Calculated properties

Calculations on N₄OTi₄ (I4/m) with a learned potential, Reuss's bound at 300 K, on a structure that the potential relaxed and DFT didn't yield a K_R (300 K, MLIP) of 244.8 GPa.